LDA predicts that LiPd2Sn (space group Fm-3m, No. 225) has a DOS within ~0.2 eV of EF of 0.398 states/eV per atom and a Fermi velocity averaged over the Fermi surface of 8.667 10⁵ m/s. PBE predicts that AgCu2Al (space group R-3m) has a DOS within ~0.2 eV of EF of 0.280 states/eV per atom. PBE predicts that Ru3Co2Ga5 (space group R-3m, No. 166) (remark: doubtful) has a DOS within ~0.2 eV of EF of 0.564 states/eV per atom. PBEsol predicts that CeLiBi (space group F-43m, No. 216) has a DOS within ~0.2 eV of EF of 2.679 states/eV per atom, a Fermi velocity averaged over the Fermi surface of 1.005 10⁵ m/s, a degree of spin polarisation around EF of 79.41 % and a largest atomic spin magnetic moment of 1.055 μ_B. PBE gives GaVS4 (space group Cmmm, No. 65) (remark: doubtful) a DOS within ~0.2 eV of EF of 0.377 states/eV per atom. PBE predicts that Cu6Zn (space group R-3m, No. 166) (-1.5% (0001) biaxial strain) has a DOS within ~0.2 eV of EF of 0.280 states/eV per atom. SCAN predicts that VWS4 (space group P-6m2) has a DOS within ~0.2 eV of EF of 0.131 states/eV per atom, a degree of spin polarisation around EF of -56.01 % and a largest atomic spin magnetic moment of 0.907 μ_B. LAK predicts that La2MoN2O2 (space group P-6m2, No. 187) has a DOS within ~0.2 eV of EF of 0.120 states/eV per atom and a largest atomic spin magnetic moment of 1.247 μ_B. PBE predicts that Cu3CoSb2 (space group P4mm, No. 99) (remark: doubtful) has a DOS within ~0.2 eV of EF of 0.612 states/eV per atom. PBEsol predicts that ordered Ge0.5Sn2.5C (space group R3m, No. 160) has a DOS within ~0.2 eV of EF of 0.328 states/eV per atom. r²SCAN gives TiMoN2 (space group P63/mmc) a DOS within ~0.2 eV of EF of 0.596 states/eV per atom, a shear modulus (VRH average) of 213.9 GPa, a Hill-averaged Young's modulus of 526.0 GPa, a c11 of 553.4 GPa, a c12 of 192.2 GPa and a c13 of 166.9 GPa. r²SCAN predicts that WNbCSi (space group R3m) has a DOS within ~0.2 eV of EF of 0.746 states/eV per atom and a Fermi velocity averaged over the Fermi surface of 4.055 10⁵ m/s. PBE gives CsCl-type NiSi a DOS within ~0.2 eV of EF of 0.324 states/eV per atom. SCAN gives rocksalt InAs (space group Fm-3m, No. 225) (-0.8% (111) biaxial strain) a DOS within ~0.2 eV of EF of 0.532 states/eV per atom, a Fermi velocity averaged over the Fermi surface of 8.516 10⁵ m/s, a ΔE vs. the undeformed cell of 1.236 meV atom⁻¹ and a mean in-plane stress (negative in compression) of -0.929 GPa. PBEsol predicts that L12 ScGa3 has a DOS within ~0.2 eV of EF of 0.432 states/eV per atom, a shear modulus (VRH average) of 44.22 GPa, a Hill-averaged Young's modulus of 112.8 GPa, a c11 of 147.6 GPa, a c12 of 51.47 GPa and a c44 of 41.83 GPa. PBE predicts that rocksalt InSb (space group Fm-3m, No. 225) (uniaxial strain ∥ [111]: -0.5%) (remark: doubtful: the k-mesh, or the interpolation on it, may be too coarse) has a DOS within ~0.2 eV of EF of 0.619 states/eV per atom and a Fermi velocity averaged over the Fermi surface of 9.999 10⁵ m/s. rev-vdW-DF2 predicts that HfSiP2I2 (space group Pm, No. 6) (under 0.5 GPa pressure) has a DOS within ~0.2 eV of EF of 0.282 states/eV per atom. r²SCAN gives KAs2 (space group Fd-3m) (remark: doubtful) a DOS within ~0.2 eV of EF of 0.752 states/eV per atom. LAK predicts that Ge3Sn2C3 (space group P3m1, No. 156) has a DOS within ~0.2 eV of EF of 0.275 states/eV per atom. PBE gives BiVS4 (space group P-6m2, No. 187) a DOS within ~0.2 eV of EF of 0.685 states/eV per atom, a degree of spin polarisation around EF of -21.88 % and a largest atomic spin magnetic moment of 0.690 μ_B. WC gives a sheet of FeBr2 a DOS within ~0.2 eV of EF of 0.824 states/eV per atom, a degree of spin polarisation around EF of -100 % and a largest atomic spin magnetic moment of 3.477 μ_B. rev-vdW-DF2 gives Ge2InGaTe5 (space group P3m1, No. 156) a DOS within ~0.2 eV of EF of 0.339 states/eV per atom. PBE predicts that TaVC2 (space group P4/mmm, No. 123) (in the unit cell of TaNbC2) has a DOS within ~0.2 eV of EF of 0.584 states/eV per atom, a Fermi velocity averaged over the Fermi surface of 4.645 10⁵ m/s, a shear modulus (VRH average) of 162.0 GPa, a Hill-averaged Young's modulus of 385.2 GPa, a c11 of 433.7 GPa and a c12 of 96.36 GPa. r²SCAN predicts that Fe3Co2Mn (space group P-3m1, No. 164) has a DOS within ~0.2 eV of EF of 0.582 states/eV per atom, a degree of spin polarisation around EF of -32.58 % and a largest atomic spin magnetic moment of 2.775 μ_B. PBE gives Li2LaSn (space group Fm-3m, No. 225) a DOS within ~0.2 eV of EF of 0.363 states/eV per atom, a Fermi velocity averaged over the Fermi surface of 6.215 10⁵ m/s, a shear modulus (VRH average) of 29.71 GPa, a Hill-averaged Young's modulus of 72.85 GPa, a c11 of 89.02 GPa and a c12 of 21.98 GPa. PBEsol predicts that CaRe2PAs (space group P3m1, No. 156) (under 4 GPa pressure) has a DOS within ~0.2 eV of EF of 0.489 states/eV per atom. PBEsol predicts that Au4PbSnP4 (space group Amm2, No. 38) has a DOS within ~0.2 eV of EF of 0.341 states/eV per atom. PBE gives Sc2TaNbAg4 (space group Pmm2, No. 25) a DOS within ~0.2 eV of EF of 1.142 states/eV per atom. PBE predicts that Li2SrGa2 (space group I4/mmm, No. 139) has a DOS within ~0.2 eV of EF of 0.310 states/eV per atom, a shear modulus (VRH average) of 17.20 GPa, a Hill-averaged Young's modulus of 43.31 GPa, a c11 of 77.66 GPa, a c12 of -8.46 GPa and a c13 of 18.29 GPa. LDA predicts that Hf3Co3Ge2Si (space group P-6) has a DOS within ~0.2 eV of EF of 0.678 states/eV per atom. revPBE gives NiHgPb4 (space group I422, No. 97) a DOS within ~0.2 eV of EF of 0.504 states/eV per atom. WC predicts that Sr2ZrRuO6 (space group C2/m, No. 12) has a DOS within ~0.2 eV of EF of 0.270 states/eV per atom, a degree of spin polarisation around EF of -95.76 % and a largest atomic spin magnetic moment of 1.322 μ_B.